DFT results

Y2Ni4AgGe3 (P-4m2) by r2SCAN -> Ge 4s electron count per atom (filled states) 1.4, EF-referenced center of mass of the occupied Ge 4s partial DOS -9.23 eV, Ge 4p electron count per atom (filled states) 3.2, EF-referenced center of mass of the occupied Ge 4p partial DOS -3.40 eV
Y-Fe-Ag compound Y5FeAg2 (No. 55) by r2SCAN + SOC -> MAE density 0.053 MJ/m³, MCA energy 0.068 meV per magnetic atom
Fe-Rh-Zn compound Fe5Rh6Zn (No. 71) by r2SCAN -> m(Zn) -0.04 μ_B
cesium strontium neptunium oxide (CsSr2NpO5) (No. 71) by r2SCAN -> formation energy from the elements -3.0 eV atom⁻¹
Pd-Zn-Al compound Pd14ZnAl (No. 123) by r2SCAN -> optical absorption per unit volume of a small spherical particle in water between 400 and 700 nm 17 μm²/μm³, optical absorption per unit volume of a small spherical particle in water between 700 and 1350 nm 3.3 μm²/μm³
Sr2Pd3AlGe4 (P-4m2) by r2SCAN -> Re(ε) at 633 nm -5.6, ε2 at 633 nm 10
rubidium hexafluoroarsenate (RbAsF6) (No. 148) by r2SCAN -> electron mass m* in the basal (ab) plane 0.89 mₑ, electron effective mass along [001] 0.97 mₑ
strontium technetium nitride (SrTcN3) (No. 15) by r2SCAN shifted to the HSE06 gap -> refractive index n at 5° from [100] (λ = 589 nm) 2.86, n (E ∥ b, λ = 589 nm) 2.87, refractive index (589 nm, nearly ⊥ ab plane) 3.18